HISS run on MgGeP2 (I-42d), +1.6% uniaxial strain along [001] finished: theoretical band gap = 2.50 eV; vs experimental value: unstrained MgGeP2 (sphalerite, F-43m): band gap 2.0 eV